First-principles data

orthorhombic VTaMgO6 (#38); HSE06 (remark: doubtful: it includes the strain energy of another functional's geometry); energy of mixing from MgV2O6 and MgTa2O6 in the Amm2 structure: 15.27 meV/atom